Calculated properties

formula & case & functional & remark & ²⁷Al nuclear quadrupole coupling constant (NQCC) [MHz] \\
\hline
AlN & Al vacancy next to Zr replacing Al, charge -1, spin 1/2, about C1 symmetry, nucleus: Al with 4 N at 1.87 to 1.90 Å, 1.87 Å from the atom with the most spin & r2SCAN on HSE06 geometries & the sign means little, as η is near 1 & 3.68 \\